HSE06 hybrid DFT predicts that rhombohedral lithium magnesium beryllium nitride (Li2MgBeN2) [R3m] has a calculated smallest direct gap of 4.213 eV and a hole mass (harmonic mean over directions) of 0.741 m_e.
r2SCAN+D3(BJ) gives monoclinic TaPt2S3Se3 [Cm] (+3.6% biaxial strain parallel to (100), zero out-of-plane strain) a density of states within about 0.2 eV of the Fermi level of 0.508 states/eV per atom, an energy relative to the unstrained cell of 20.80 meV/atom and a mean in-plane stress, positive in tension of 4.146 GPa.